First-principles data

At the r2SCAN+rVV10 level, the (001) surface of C4H6O7Sr (P21) (ending in H (out of HO) over half a plane of O, H, Sr, half a plane of O, O (out of HO) and O, from the bulk band edges) shows an ionization energy of 5.80 eV. According to r2SCAN with HSE06 band edges, O vacancy in RbSn2(PO4)3 (R-3) (site 18f at 0.03 0.83 0.1, in the growth that favours it most) has a formation energy with Fermi level in mid gap of 1.34 eV. According to r2SCAN+rVV10 with HSE06 band edges, a Se_Mo center in 3R-MoSe2 (R3m) has a zero phonon line (electron capture at charge 0) of 0.76 eV, a relaxation energy (electron capture at charge 0) of 0.02 eV, an emission peak if radiative (electron capture at charge 0) of 0.74 eV and an emission width at 300 K (electron capture at charge 0) of 0.08 eV. At the HSE06 hybrid DFT level, Cr on Cu's site in La3CuSiSe7 (P63) shows a transition level above valence band (+2/+1) of 0.76 eV, a transition level below conduction band (+2/+1) of 1.51 eV, a transition level above valence band (+1/0) of 1.44 eV and a transition level below conduction band (+1/0) of 0.84 eV. At the r2SCAN with HSE06 band edges level, Na on K's site in KH (Fm-3m) (in equilibrium with the phases into which the crystal would decompose) (remark: further charges may be stable) shows a formation energy with Fermi level in mid gap of 0.25 eV. At the r2SCAN meta-GGA level, the (111) BaAl2 surface (Fd-3m) (outermost layer half a plane of Al, subsurface Ba) shows an outer atoms move out from slab middle (Al) of -1.12 Å. At the r2SCAN with HSE06 band edges level, Sn vacancy in tetragonal SrSnO3 (I4/mcm) shows a unpaired electrons (charge -2) of 0.00, a unpaired electrons (charge -3) of 1 and a unpaired electrons (charge -4) of 0.00. At the r2SCAN+rVV10 with HSE06 band edges level, an O_N center in C2H9BKN (P2_1/c) (assuming phase equilibrium with the bulk decomposition products) shows a formation energy with Fermi level at valence band top (charge +1) of 0.00 eV, a formation energy with Fermi level at valence band top (charge 0) of 1.89 eV and a formation energy with Fermi level at valence band top (charge -1) of 5.78 eV.